Computed values

1144-type CsSrFe4As4 was studied in r2SCAN, where its density equals 5.59 g/cm³, its decomposition energy ΔE_d (compound minus competing phases) equals 23 meV/atom, its cohesive energy E_c equals 3.76 eV atom⁻¹ and its N(E_F) equals 0.57 per eV per atom.
Within derived from r2SCAN, and from the RPA on the lowest face (on RPBE's orbitals, with r2SCAN's relaxation), β-MoB (Cmcm) is found to have a shear modulus × atomic spacing / surface energy (RPA) of 15.4.
Within r2SCAN, NaCaIrH6 (F-43m) is found to have a bulk elastic modulus of 47 GPa.
A neutral Al-site vacancy in CdAl2Sb2Te (P3m1, No. 156) was studied in r2SCAN+rVV10, where its change in total cell magnetization due to one vacancy equals 1 Bohr magnetons.
Within r2SCAN, LiSrAlF6 (LiSAF) is found to have a modulus of elasticity in shear of 32 GPa and an elastic modulus of 82 GPa. Experimentally, it has a Young's modulus of 109 GPa (trigonal, 300 K).
Within r2SCAN+rVV10, palmierite-type Ba3Nb2O8 (R-3m, No. 166) is found to have a modulus of elasticity in shear of 29 GPa and an elastic modulus of 79 GPa.
rocksalt LuN was studied in r2SCAN, where its density equals 11.69 g/cm³, its decomposition energy ΔE_d (compound minus competing phases) equals -723 meV/atom and its cohesive energy E_c equals 6.58 eV atom⁻¹. In experiments on it, the density is 11.59 g/cm³ (cubic, theoretical).
Hg6Cd30O35Cl (Pm, No. 6) (no spin) was studied in r2SCAN, where its V/N equals 13.5 Å^3/atom.
Within r2SCAN+rVV10, MgAg3Sn (R-3m, No. 166) (remark: with spin-orbit coupling) is found to have a decomposition energy ΔE_d (compound minus competing phases) of 51 meV/atom.
a Hg7Cd24NbTe32(001) slab (Cm, No. 8) was studied in r2SCAN+rVV10, where its specific surface energy equals 0.40 J/m2.
TmZn2 (Imma, No. 74) was studied in r2SCAN, where its density equals 8.81 g/cm³, its decomposition energy ΔE_d (compound minus competing phases) equals -48 meV/atom and its N(E_F) equals 0.46 per eV per atom.
Bi5TiNbWO15 (C2, No. 5) was studied in HSE06, where its calculated minimum direct band gap equals 3.20 eV and its calculated E_g^SOC equals 3.01 eV.
Within r2SCAN+rVV10, GeSiTe3 (P21/c) is found to have a modulus of elasticity in shear of 7 GPa and an elastic modulus of 19 GPa.
Within r2SCAN, Na2Ti2O5 (C2/m, No. 12) is found to have a net magnetization of 0.00 μB/atom.
Ti3Rh2In3 (P-62m, No. 189) was studied in r2SCAN, where its density equals 8.18 g/cm³, its decomposition energy ΔE_d (compound minus competing phases) equals -5 meV/atom, its cohesive energy E_c equals 4.56 eV atom⁻¹ and its N(E_F) equals 0.41 per eV per atom.
Within r2SCAN+rVV10, a GeAs2Te4(11-20) slab (R3m, No. 160) is found to have a specific surface energy of 0.48 J/m2.
Within r2SCAN, Zn3TeS2 (Cmc21, No. 36) is found to have a hydrogenic donor binding energy of 26.9 meV, a donor Bohr radius of 28.3 angstrom and a static permittivity ε_s in the screened Coulomb potential of a point charge of 9.4.
Within r2SCAN, Nb5Sb4 (I4/m) is found to have an E_f of -0.37 eV atom⁻¹.
The (101) surface of Au2Ge (Pbcn) was studied in r2SCAN (remark: perhaps lowered by a distortion), where its specific surface energy equals 0.49 J/m2.
Ga3O3N (Imm2, No. 44) was studied in HSE06, where its calculated VBM–CBM gap equals 2.41 eV.
PdPt2Sb2 (R-3m) was studied in RPBE, where its E_ad of H using RPBE equals -0.16 eV, its E_ad of S using RPBE equals -0.278 eV and its DFT-RPBE ΔΔE_ads(H − S) equals 0.12 eV.
Within r2SCAN+U, Ba2NiUO6 (Fm-3m) (remark: the magnetic order is undecided) is found to have a largest local moment of 1.69 Bohr magnetons, a μ_0M_s of 0.16 T and a min(E_non-FM) − E_FM of 0.0 meV per magnetic atom.
A neutral Si vacancy in Nb2SiC (P63/mmc) was studied in r2SCAN, where its change in total cell magnetization due to one vacancy equals 0.00 Bohr magnetons.
A neutral N-site vacancy in Ca2InPN4 (Pmn21, No. 31) (N-rich) was studied in r2SCAN, where its formation enthalpy equals 1.66 eV.